half-Heusler YNiBi (space group F-43m), (210) surface, no spin by DFT-PBEsol => surface energy 1.36 J/m2